Calculated properties

Compound, Space group, System, Method, Remark, Result
solid Fe(C5H6ClO2)3 (C5H6ClO2 has SMILES CC(=O)C(Cl)=C(C)[O-]), -, "molecular crystal, sp. gr. C2/c, Z(primitive) = 2", rev-vdW-DF2, -, mean Fe-O bond length 2.019 Å; shortest intermolecular Cl-H contact 2.68 Å; shortest intermolecular H-H contact 2.25 Å; shortest intermolecular C-H contact 2.83 Å; shortest intermolecular Fe-Cl contact 4.11 Å
cubic SiC, F-43m, "shear plane (110), shear direction [001], remaining stresses zero", PBEsol, the same calculation in r2SCAN missed its lab check, ideal shear strength (first peak of the true stress) 56.6 GPa
amorphous In-Ga-O with In:Ga = 3:1, -, "H atom (neighbours In at 1.84 Å (which has 5 O), In at 2.31 Å (6 O); nearest O at 2.32 and 2.36 Å) at interstitial H (charge -1; as H on metal; nearest metals In at 1.8 Å, In at 2.3 Å, Ga at 2.4 Å, Ga at 2.6 Å and Ga at 2.9 Å)", r2SCAN, "such values missed their lab check, which had only other elements; a learned potential made the glass; it may ionize in a larger cell; usually not the lowest form at this charge", quadrupole coupling C_Q of ²H 0.040 MHz; field-gradient asymmetry η 0.40
amorphous SiO2 with surface densities of 2.1 OSi(CH3)3 per nm² and 2.1 OH per nm², -, "recoil ejection of Si(CH3)3 from the surface, surface-normal impulse toward the vacuum on all of Si(CH3)3, linked to the slab by 1 Si–O bond, its Si located 2.09 Å below the uppermost atom, 1.45 nm² cell at 0 K", HSE06 on r2SCAN geometries, not checked against measurements; a learned potential made the glass, frozen-atom removal energy (to take neutral Si(CH3)3 far away with every atom frozen) 5.91 eV
reaction Sc(Me-amd)Cp2* → Sc(cyclo[CCHCHCHCH])(Me-amd)(Cp)* + H* on Sc/Si-terminated ScSi(010) (axes c < a < b), -, "Me-amd: N,N'-dimethylacetamidinate", harmonic transition-state theory on r2SCAN+rVV10//rev-vdW-DF2, the same calculation in rev-vdW-DF2 missed its lab check on barriers, log10 of the reaction probability per collision from the gas (300 °C) 0.0
(0001) face of β-Si3N4 bearing 6.0 NH2 and 6.0 NH per 100 Å², -, "reaction Ta-N-H* + Si2Cl6 → Ta-N-Si(SiCl3)Cl2* + HCl (next cycle's ligand exchange; following N-H* + TaCl5 → N-TaCl4* + HCl and then N-TaCl4* + NH3 → N-TaCl3(NH2)* + HCl and then N-TaCl3(NH2)* + NH3 → N-TaCl2(NH2)2* + HCl and then N-TaCl2(NH2)2* + NH3 → N-TaCl(NH2)3* + HCl and then N-TaCl(NH2)3* + NH3 → N-Ta(NH2)4* + HCl; the grafted Ta is bonded to one NH of the surface; SiCl3 = trichlorosilyl), computational cell spanning 1.50 nm^2", RPBE//r2SCAN+rVV10, r2SCAN+rVV10 missed its lab check on barriers; a higher saddle may lie on the way; other bonds change too, "reverse barrier (from the adsorbed products) 0.78 eV; overall barrier (largest rise from any state to a later one, desorption included) 0.83 eV"
cubic CdSe, F-43m, "shear plane (111), shear direction [11-2], remaining stresses zero", HSE06 on r2SCAN geometries, on a coarse k-mesh that may miss the band edges, band gap (at r2SCAN's highest stress) 0.93 eV
orthorhombic PdSi, Pnma, "freestanding [010]-oriented nanowire, 0.57 nm in diameter,, 6 atoms/cell, cell formula Pd3Si3", PBEsol on rescaled r2SCAN geometries, -, "density of states at the Fermi level (broadened, with the Fermi level inside its gap) 0.506 states/(eV atom)"
TaSi2, P6222, "free-standing 0.66 nm thick (0001) film, 3 atomic layers, 300 K, current along [10-10]", PBEsol on rescaled r2SCAN geometries, not checked against measurements, ballistic conductance per width 6.50 G₀/nm; ballistic conductance per cross-sectional area 0.770 ×10¹⁵ S/m²; ratio to the bulk's ballistic conductance per area 2.14; ratio to the bulk's conductivity (at the same constant relaxation time) 1.93
gas-phase dissociative ionization e⁻ + Hf(OMe)4(thf) → Hf(OMe)3(thf) + OCH3⁺ (rearranged) + 2 e⁻, -, thf: tetrahydrofuran, r2SCAN-D4//ωB97X-D3(BJ), not checked against measurements, thermochemical threshold energy at 0 K 12.29 eV
clean Ge(001)-(2×1), -, "reaction AsH3(g) → AsH2* + H* (dissociative adsorption; AsH2 goes to the Ge atom and H to the P atom) at the two atoms of one dimer (bare Ge and bare P), 2.56 nm² simulation cell", transition-state theory on r2SCAN+rVV10, this method missed its lab check on barriers, "log10 of the rate of crossing the barrier in s⁻¹ (from the gas at 1 Torr, per free site, 300 °C) 2.1; log10 of the rate of crossing the barrier in s⁻¹ (from the gas at 1 Torr, per free site, 400 °C) 2.1; log10 of the rate of crossing the barrier in s⁻¹ (from the gas at 1 Torr, per free site, 500 °C) 2.2"
hexagonal ZrB2, P6/mmm, "Ag_Zr, rich limits from the elemental reference phases or the onset of spontaneous vacancy formation, neglecting secondary compound phases", r2SCAN, not checked against measurements; may not be converged with the cell's size, "solution energy (Zr-rich, Ag from bulk Ag) 5.96 eV; solution energy (B-rich, Ag from bulk Ag) 2.76 eV"
tetragonal Ta4N5, I4/m, "Ga_N, energetically preferred site among the inequivalent ones", optB86b-vdW on r2SCAN geometries, not checked against measurements, solution energy (against bulk Ga and N2) 4.79 eV
the aqueous oxidation of the Ge-H bond of GeH2(GeH3)-H (a cluster model of germanium) by H2SO5, -, "3 further explicit waters, etchant at 1 mol/L, its parts already together, one-step oxidation", ωB97M-V/SMD//B3LYP-D4, this method missed its lab check, electronic energy of the reactant complex relative to the separated reactants -12.6 kJ/mol; electronic energy of the product complex relative to the separated reactants -427.3 kJ/mol
orthorhombic Mo2C, Pbcn, "interstitial S (S_i) diffusion, host C pushed off its site and replaced by S in the relaxed initial state", PBEsol on rescaled r2SCAN geometries, "not checked against measurements; the lowest interstitial has a host atom off its site, which may take a high barrier to reach; in the undisturbed crystal it would dissolve less, bind to vacancies more strongly and perhaps move faster; reaching this path from the most stable site may cost more", migration barrier for diffusion within the (010) plane (without zero-point energy) 2.52 eV; migration barrier for diffusion within the (010) plane (with zero-point energy from r2SCAN) 2.50 eV
a regular Ga-O bond near the interface of SiO2 on the polar faces of GaN, -, "0.0 Å into the GaN from interface 1, the Ga face, (0001), of GaN against SiO2, total charge 0, reaction: Ga-O + H2O → Ga-OH + H-O", HSE06, one path at one site in one model; the end is hardly a minimum; not checked against measurements, reverse barrier 0.00 eV; reaction energy (final less initial state) 0.13 eV
Si(100)-2×1 saturated with one OH and one H per dimer (OH groups aligned on one side of the row), -, "band of the C-C stretch of CH3 bonded to C (mixed with the rock of CH3 bonded to C; the higher in wavenumber of 2 such; 2 modes per cell) at the reacting site after the step O-H* + Hf(NEtMe)4 → O-Hf(NEtMe)3* + HNEtMe, slab model with a cell area of 1.2 nm²", PBEsol, not checked against measurements; the product may have lower forms, "infrared intensity (per cell, field normal to the surface) 0.1 km/mol"
amorphous In-Ga-O with In:Ga = 2:1, -, "In atom (bonded to 6 O; 3.22 Å from the defect) at an O vacancy (charge +2; the missing O was bonded to 2 In and 1 Ga; nearest metals Ga at 2.6 Å, In at 2.6 Å, In at 2.8 Å, In at 3.2 Å and In at 3.4 Å)", HSE06 on r2SCAN geometries, "such values missed their lab check, which had only other elements; a learned potential made the glass; includes a lasting rearrangement of the glass; the sign means little, as η is near 1", quadrupole coupling C_Q of ¹¹⁵In -201 MHz
gaseous EtSH, -, name: ethanethiol, G0W0@ωB97X-D3(BJ)//ωB97X-D3(BJ), not checked against measurements, "binding energy of occupied level 8 (counted from the highest, with levels of like energy grouped) 20.2 eV; binding energy of occupied level 9 (counted from the highest, with levels of like energy grouped) 22.5 eV; binding energy of occupied level 10 (counted from the highest, with levels of like energy grouped) 25.4 eV"
wurtzite AlN, P63mc, "B on Al's site next to a vacancy of Al, charge -1, spin 1, about C1 symmetry, nucleus: N with 1 B at 1.59 Å and 2 Al at 1.94 to 1.95 Å, with the most spin", r2SCAN on HSE06 geometries, in a test radical the isotropic part was over 25% off the all-electron value, isotropic ¹⁴N hyperfine coupling a 26.6 MHz; axial ¹⁴N hyperfine coupling b (A∥ = a + 2b) 18.6 MHz
gas-phase dissociative ionization e⁻ + Nb(O)HEt2 → Nb(O)Et2⁺ + H + 2 e⁻, -, -, B2GP-PLYP-D3(BJ)//ωB97X-D3(BJ), not checked against measurements, thermochemical threshold energy at 0 K 9.34 eV
Fe_Zr in free-standing monolayer 1T-ZrS2, -, -, r2SCAN+rVV10, -, most stable charge with Fermi level in mid gap -1 e
gaseous In(dmp), -, name: (3-dimethylaminopropyl)indium, G0W0@ωB97X-D3(BJ)//ωB97X-D3(BJ), not checked against measurements, "binding energy of occupied level 2 (counted from the highest, with levels of like energy grouped) 9.0 eV; binding energy of occupied level 3 (counted from the highest, with levels of like energy grouped) 11.1 eV; binding energy of occupied level 4 (counted from the highest, with levels of like energy grouped) 11.6 eV; binding energy of occupied level 5 (counted from the highest, with levels of like energy grouped) 11.9 eV; binding energy of occupied level 6 (counted from the highest, with levels of like energy grouped) 12.9 eV; binding energy of occupied level 7 (counted from the highest, with levels of like energy grouped) 13.1 eV"
clausthalite (PbSe), -, Al_i, DD-RSH-CAM, a further charge may be stable; a lower state may be missing; this method missed its lab check, highest stable charge 3 e; lowest stable charge 0.00 e
CO2 on CO-precovered Ir(211) (9.1 CO/nm²), -, periodic surface cell of 1.09 square nanometres, r2SCAN+rVV10//rev-vdW-DF2, the same calculation in rev-vdW-DF2 missed its lab check on clean surfaces; it binds differently on the clean surface, change in adsorption energy from the clean surface (positive if weaker) 0.51 eV
cubic AlGa7As8, F-43m, "Co_Al, ordered alloy", r2SCAN with HSE06 band edges, "spin-orbit coupling matters here, and is left out; less sure for a partly filled d or f shell; this method missed its lab check", transition level above valence band (0/-1) 0.21 eV; transition level below conduction band (0/-1) 1.27 eV
amorphous In-Zn-O with In:Zn = 1:3, -, "O atom (neighbours Zn at 1.93 Å (which has 4 O), Zn at 1.97 Å (4 O), In at 2.15 Å (5 O), In at 2.24 Å (6 O)), quenched structure 6, no defects", HSE06 ΔSCF on r2SCAN geometries, not checked against measurements; a learned potential made the glass, core-level O 1s binding-energy shift (relative to its element's mean in the defect-free film) 0.60 eV
gas-phase HCl activation by Pt(CH2CHCH2)2 through oxidative addition to yield PtH(CH2CHCH2)2Cl, -, -, transition-state theory with Eckart tunneling on PBE0-D3(BJ)//ωB97X-D3(BJ), the same calculation in ωB97M-V missed its lab check on rates; may be far slower at low pressure, "log10 of the rate constant in cm³ molecule⁻¹ s⁻¹ (100 °C, high-pressure limit) -24.3; log10 of the rate constant in cm³ molecule⁻¹ s⁻¹ (200 °C, high-pressure limit) -21.9; log10 of the rate constant in cm³ molecule⁻¹ s⁻¹ (300 °C, high-pressure limit) -20.2; log10 of the rate constant in cm³ molecule⁻¹ s⁻¹ (400 °C, high-pressure limit) -19.1"
Si4O5N2 glass, -, "reaction Si-O + HBr → Si-Br + H-O of one molecule with one Si-O bond, for one 1.62 Å Si–O bond selected for low transition-state energy, attacked Si coordinated by 2 O and 2 N, leaving O by 2 Si, Si–O–Si angle 132°", r2SCAN on r2SCAN+rVV10 geometries, "barely checked against measurements; a learned potential made the glass; probably about 0.2 eV too low, to judge by coupled cluster on molecules; the attacked bond doesn't fully break", transition-state energy (relative to the free gas and the empty glass) 0.87 eV; activation barrier (from the molecule's lowest state beside the bond) 0.94 eV
"bare Ge(100), with buckled dimers (p(2×2))", -, "Zn atom (bonded to 2 Ge of the surface) of the adsorbed product of the step ZnEt* → Zn* + Et* (earlier: ZnEt2 dissociates at its bond to Et), coverage 0.78 per nm²", r2SCAN on r2SCAN+rVV10 geometries, the product may have lower forms, "Bader charge of Zn (ground state) 0.31 e; Bader charge of Zn (with the core hole, counting its charge) 0.56 e; adsorbate's gain of Bader electrons with the core hole (which overstates the charge transfer) 0.64"
GaSb-I, -, "(Be_Ga + V_Sb) complex, lowest formation energy configuration for each q", HSE06, not checked against measurements, "relaxation volume (charge +2, Fermi level at the valence band top) 16.8 Å³; relaxation volume (charge +2, Fermi level at the conduction band bottom) 65.8 Å³; slope of the formation energy with tensile biaxial strain in the (001) plane (charge +2, Fermi level at the valence band top) -65 meV/%; slope of the formation energy with tensile strain under uniaxial stress along [110] (charge +2, Fermi level at the valence band top, minimum over orientations) -35 meV/%; slope of the formation energy with tensile strain under uniaxial stress along [110] (charge +2, Fermi level at the valence band top, maximum over orientations) -28 meV/%"
"wet-etch step in which HCl(aq) cleaves the Ga-O bond of Ga(OH)2(H2O)-OZn(OH)(H2O)2 (a cluster standing in for IGZO, ITO or another oxide of In, Ga, Zn or Sn)", -, "pathway with the new ligand coordinating to the metal first, 3 additional explicit waters, preformed etchant complex at 1 mol/L", r2SCAN-D4/SMD//B3LYP-D4, "this method missed its lab check; includes the metal's uptake of water; the metal may hold too few waters; forms with a further bridge, which can be much lower, were left out", "Gibbs energy of the reactant complex relative to the separated reactants (25 °C) -69.5 kJ/mol; Gibbs energy of the first transition state relative to the separated reactants (Ga-Cl forms, 25 °C) -42.1 kJ/mol; Gibbs energy of the product complex relative to the separated reactants (25 °C) -42.0 kJ/mol"